First-principles data

HSE12 run on tetragonal AlIr2SiSr2 (No. 99) finished: C33 = 29.15 GPa, C44 = 31.89 GPa, Poisson's ratio (Voigt–Reuss–Hill average) = 0.156, longitudinal acoustic velocity (polycrystalline average) = 3.734 km s⁻¹, transverse elastic wave velocity in the polycrystal = 2.383 km s⁻¹, elastic Debye temperature θD = 271.3 K